First-principles data

Within r2SCAN ΔSCF on r2SCAN+rVV10 geometries, a surface In atom (bonded to 5 O, and to F of the adsorbate; 1.2 Å below the adsorbate-free surface's top heavy atom; one of 4 alike) beside reacted MoF6 (split into F5MoO (with O from the slab, on In) and F (on In)) on bare bixbyite In2O3(111) (coverage 0.56 per nm²) (remark: its lab check passed, but had no case like this; its calibration, in a metal, may not carry over; other products may be lower) is found to have a core-level In 3d5/2 binding energy (from the vacuum level of the adsorbate-free surface, calibrated to one measured line) of 449.57 eV. A surface In atom (bonded to 3 As, and to O of the adsorbate; 0.2 Å below the adsorbate-free surface's top heavy atom) beside the adsorbed product of the step H2O → OH* + H* (H2O dissociates at a bond to H) on bare InAs(110) (coverage 0.64 per nm²) was studied in PBEsol ΔSCF on r2SCAN+rVV10 geometries (remark: its lab check passed, but had no case like this; its calibration, in a metal, may not carry over; the product may have lower forms), where its core-level In 3d5/2 binding energy (from the vacuum level of the adsorbate-free surface, calibrated to one measured line) equals 448.69 eV. Within HSE06 ΔSCF on r2SCAN+rVV10 geometries, a surface In atom (bonded to 3 P, and to O of the adsorbate; 0.2 Å below the adsorbate-free surface's top heavy atom) beside the adsorbed product of the step H2O → OH* + H* (H2O dissociates at a bond to H) on clean InP(110) slab (coverage 0.68 per nm²) (remark: its lab check passed, but had no case like this; its calibration, in a metal, may not carry over; the product may have lower forms) is found to have a core-level In 3d5/2 binding energy (from the vacuum level of the adsorbate-free surface, calibrated to one measured line) of 448.85 eV.